Calculated properties

crystal	symmetry	method	result
Ge1 In2 N4 Zn1	I4̄2m	Boltzmann equation in r²SCAN	fraction of the phonon thermal conductivity carried by interband tunneling at room temperature (r2SCAN BTE) 0.37 %; κ_L anisotropy (max/min) at room temperature from the r²SCAN phonon BTE 1.00; lattice contribution to the thermal conductivity along the least conducting axis at room temperature, calculated by solving the BTE with the r²SCAN functional 38.90 W/m·K; ⟨Γ/ω⟩ (phonon BTE, r2SCAN, 300 K) 0.76 %; r2SCAN BTE lattice thermal conductivity at room temperature, averaged over x, y and z 38.91 W/m·K; r2SCAN orientationally averaged lattice thermal conductivity κ_lat for 20 nm grains at room temperature 6.27 W/m·K
W5N6	P63/mcm	Boltzmann equation in r²SCAN	fraction of the phonon thermal conductivity carried by interband tunneling at room temperature (r2SCAN BTE) 1.38 %; ⟨Γ/ω⟩ (phonon BTE, r2SCAN, 300 K) 0.24 %
ordered Hf₀.₅Zr₀.₅O₂	P2₁/c	Boltzmann equation in r²SCAN	fraction of the phonon thermal conductivity carried by interband tunneling at room temperature (r2SCAN BTE) 2.87 %; κ_L anisotropy (max/min) at room temperature from the r²SCAN phonon BTE 1.33; lowest directional κ_L at room temperature (r2SCAN) 12.9 W/m·K; ⟨Γ/ω⟩ (phonon BTE, r2SCAN, 300 K) 1.77 %; r2SCAN BTE lattice thermal conductivity at room temperature, averaged over x, y and z 14.45 W/m·K
Li₂ZnGeO₄ (lithium zinc orthogermanate)	Pc	Boltzmann equation in r²SCAN+rVV10	fraction of the phonon thermal conductivity carried by interband tunneling at room temperature (r2SCAN BTE) 1.57 %; κ_L anisotropy (max/min) at room temperature from the r²SCAN phonon BTE 1.18; lattice contribution to the thermal conductivity along the least conducting axis at room temperature, calculated by solving the BTE with the r²SCAN functional 13.25 W/m·K; ⟨Γ/ω⟩ (phonon BTE, r2SCAN, 300 K) 1.02 %; average lattice thermal conductivity at room temperature (r2SCAN+rVV10) 14.14 W/m·K
Ba2 S4 Sn1	P2₁/c	Boltzmann equation in r²SCAN	fraction of the phonon thermal conductivity carried by interband tunneling at room temperature (r2SCAN BTE) 42.82 %; κ_L anisotropy (max/min) at room temperature from the r²SCAN phonon BTE 1.16; lattice contribution to the thermal conductivity along the least conducting axis at room temperature, calculated by solving the BTE with the r²SCAN functional 0.45 W/m·K; ⟨Γ/ω⟩ (phonon BTE, r2SCAN, 300 K) 5.99 %; isotropic average of the lattice thermal conductivity at room temperature at the r2SCAN level 0.473 W/m·K
ScNbO₄ (scandium orthoniobate)	C2/m	Boltzmann equation in r²SCAN	fraction of the phonon thermal conductivity carried by interband tunneling at room temperature (r2SCAN BTE) 4.89 %; κ_L anisotropy (max/min) at room temperature from the r²SCAN phonon BTE 2.05; lattice contribution to the thermal conductivity along the least conducting axis at room temperature, calculated by solving the BTE with the r²SCAN functional 6.68 W/m·K; ⟨Γ/ω⟩ (phonon BTE, r2SCAN, 300 K) 2.10 %; isotropic average of the lattice thermal conductivity at room temperature at the r2SCAN level 9.36 W/m·K
Ca2 Ge3 O8	C2/m	Boltzmann equation in r²SCAN	fraction of the phonon thermal conductivity carried by interband tunneling at room temperature (r2SCAN BTE) 6.42 %; κ_L anisotropy (max/min) at room temperature from the r²SCAN phonon BTE 1.65; lowest directional κ_L at room temperature (r2SCAN) 6.06 W/m·K; ⟨Γ/ω⟩ (phonon BTE, r2SCAN, 300 K) 2.50 %; r2SCAN BTE lattice thermal conductivity at room temperature, averaged over x, y and z 7.55 W/m·K
ordered CdTe₀.₂₅Se₀.₂₅S₀.₅	I4̄2m	Boltzmann equation in r²SCAN	fraction of the phonon thermal conductivity carried by interband tunneling at room temperature (r2SCAN BTE) 1.58 %; κ_L anisotropy (max/min) at room temperature from the r²SCAN phonon BTE 1.08; lattice contribution to the thermal conductivity along the least conducting axis at room temperature, calculated by solving the BTE with the r²SCAN functional 4.95 W/m·K; mean fractional phonon linewidth ⟨Γ/ω⟩ at room temperature from r²SCAN 2.0 %; r2SCAN BTE lattice thermal conductivity at room temperature, averaged over x, y and z 5.22 W/m·K